First-principles data

crystal	symmetry	case	theory	remark	result
MgCaLi2Br4Cl2	P1, #1	-	M11	-	calculated energy gap 10.68 eV
ordered In0.2Al0.8P	R3m, #160	+1% biaxial strain in the (0001) plane	DFT (r2SCAN)	-	cell volume per atom 21.8 A^3/atom
Sn3InLu2O6	C2/m, #12	-	SevenNet-l3i5 (machine-learned potential)	-	lowest zone-centre optic mode frequency (negative when imaginary) 48.67 cm^-1
LiLuPdSn	F-43m	on the lattice of LiLuNiSn	hybrid DFT (HSE06)	-	lowest zone-centre optic mode frequency (negative when imaginary) 158.2 cm^-1
Sc3Y	P6_3/mmc, #194	-	hybrid DFT (HSE06)	-	cell volume per atom 27.3 A^3/atom
SnHf4PN2	P-6m2, #187	-	HISS	-	N(E) within ~0.2 eV of EF 0.228 states/eV per atom
Bi3Ca2	Immm, #71	-	hybrid DFT (HSE06)	without LO-TO splitting	maximum zone-center phonon frequency (no LO-TO splitting) 175 cm^-1
TaMoC2	P-6	-	DFT (r2SCAN)	-	cell volume per atom 11.5 A^3/atom
MgBaH2O2At2	Cm, #8	-	DFT (PBEsol)	without LO-TO splitting	maximum zone-center phonon frequency (no LO-TO splitting) 3536 cm^-1
SnAuAg	I4mm, #107	-	AM05	-	cell volume per atom 19.2 A^3/atom
Pt3LaB	Pm-3m, #221	-	DFT (r2SCAN)	-	N(E) within ~0.2 eV of EF 0.689 states/eV per atom
Al2InLuO6	P-3m1, #164	-	DFT (PBEsol)	-	Debye temperature from elastic constants 556.7 K
GaIr2Sr2Si	P4mm, #99	-	DFT (r2SCAN)	-	N(E) within ~0.2 eV of EF 0.483 states/eV per atom; polarization-averaged intraband plasma energy 3.206 eV; bare in-plane plasma frequency ωp,ab 3.146 eV; intraband plasma frequency ωp (E ∥ c) 3.322 eV; orientationally averaged ρλ figure of merit 21.94 10⁻¹⁶ Ω m²; basal-plane ρλ 22.34 10⁻¹⁶ Ω m²
ZrSrP2O8	C2/m, #12	-	MACE-MPA-0+D3(BJ) (machine-learned potential)	-	bulk modulus B 59 GPa
RhCo2Y2Si	C2/m, #12	-	vdW-DF3-opt2	-	N(E) within ~0.2 eV of EF 0.798 states/eV per atom
Ge3C	P-6m2	-	DFT (PBEsol)	-	lowest zone-centre optic mode frequency (negative when imaginary) 49.27 cm^-1